DFT results

At the r²SCAN with HSE06's shift level, amorphous Ga$_{0.17}$Sb$_{0.27}$Te$_{0.5}$Se$_{0.06}$ (remark: a learned potential made the glass; this method failed a lab check: Tauc gap, between like materials) shows a theoretical Tauc optical gap of 0.760 eV.

At the r²SCAN with HSE06's shift level, amorphous Sn$_{0.47}$Zn$_{0.3}$Zr$_{0.23}$O$_{1.7}$ (remark: a learned potential made the glass) shows a theoretical Tauc optical gap of 3.21 eV and a n(633 nm) of 2.072.

At the r²SCAN with HSE06's shift level, amorphous Si$_{0.77}$Mg$_{0.23}$O$_{1.77}$ (remark: a learned potential made the glass) shows a theoretical Tauc optical gap of 6.47 eV and a n(633 nm) of 1.490.

According to r²SCAN with HSE06's shift, amorphous Hf$_{0.5}$Ti$_{0.39}$Al$_{0.11}$O$_{1.94}$ (remark: a learned potential made the glass) has a theoretical Tauc optical gap of 4.27 eV and a n(633 nm) of 2.171.

At the r²SCAN with HSE06's shift level, amorphous Ta$_{0.52}$Ti$_{0.48}$O$_{2.26}$ (remark: a learned potential made the glass) shows a theoretical Tauc optical gap of 4.22 eV and a n(633 nm) of 2.222.

At the r²SCAN with HSE06's shift level, amorphous Nb58Ti27Ga15 oxide (remark: a learned potential made the glass) shows a theoretical Tauc optical gap of 4.16 eV and a n(633 nm) of 2.180.

At the r²SCAN with HSE06's shift level, amorphous Hf$_{0.68}$Al$_{0.17}$Y$_{0.15}$O$_{1.84}$ (remark: a learned potential made the glass) shows a theoretical Tauc optical gap of 5.66 eV and a n(633 nm) of 2.009.

At the r²SCAN with HSE06's shift level, amorphous aluminum silicon oxynitride (Si/(Al+Si) = 0.35, N/(N+O) = 0.42) (remark: a learned potential made the glass) shows a theoretical Tauc optical gap of 4.98 eV and a n(633 nm) of 1.818.

According to r²SCAN with HSE06's shift, amorphous Ge$_{0.14}$Sb$_{0.06}$Te$_{0.68}$Se$_{0.12}$ (remark: a learned potential made the glass; this method failed a lab check: Tauc gap, between like materials) has a theoretical Tauc optical gap of 0.764 eV.

At the r²SCAN with HSE06's shift level, amorphous Hf$_{0.62}$Ge$_{0.31}$Si$_{0.07}$O$_{2}$ (remark: a learned potential made the glass) shows a theoretical Tauc optical gap of 5.33 eV and a n(633 nm) of 1.933.

According to r²SCAN with HSE06's shift, amorphous aluminum boron oxynitride (B/(Al+B) = 0.45, N/(N+O) = 0.28) (remark: a learned potential made the glass) has a theoretical Tauc optical gap of 5.18 eV and a n(633 nm) of 1.747.

At the r²SCAN with HSE06's shift level, amorphous Pb48Hf20Ge17Te15 oxide (remark: a learned potential made the glass) shows a theoretical Tauc optical gap of 3.53 eV and a n(633 nm) of 2.196.

According to r²SCAN with HSE06's shift, amorphous Al$_{0.64}$Si$_{0.21}$Ti$_{0.15}$O$_{1.68}$ (remark: a learned potential made the glass) has a theoretical Tauc optical gap of 4.59 eV and a n(633 nm) of 1.739.

At the r²SCAN with HSE06's shift level, amorphous Zr$_{0.55}$Si$_{0.26}$Nb$_{0.19}$O$_{2.1}$ (remark: a learned potential made the glass) shows a theoretical Tauc optical gap of 4.47 eV and a n(633 nm) of 2.026.

At the r²SCAN with HSE06's shift level, amorphous In$_{0.38}$Sn$_{0.24}$Al$_{0.21}$Si$_{0.17}$O$_{1.7}$ (remark: a learned potential made the glass) shows a theoretical Tauc optical gap of 3.09 eV and a n(633 nm) of 1.880.

At the r²SCAN with HSE06's shift level, amorphous Nb53Ti47 oxide (remark: a learned potential made the glass) shows a theoretical Tauc optical gap of 4.17 eV and a n(633 nm) of 2.280.